At the DFT-PBEsol level, monoclinic NbTlOF4 [C2, No. 5] shows a volume of 20.4 Å³ per atom.
According to DFT (r2SCAN), monoclinic zirconium chromium tantalum carbide ZrCrTa2C4 [C2/m, No. 12] has a net magnetic moment μ of 0.30 μ_B/atom.
At the r2SCAN+D3(BJ)+SOC level, the (11-20) face of hexagonal intermetallic PtPd3 [P-6m2, No. 187] (6.8 Å thick) shows a work function φ of 4.79 eV.
At the rVV10 level, monoclinic niobium tin selenide NbSn2Se6 [C2/m, No. 12] shows a volume of 26.2 Å³ per atom.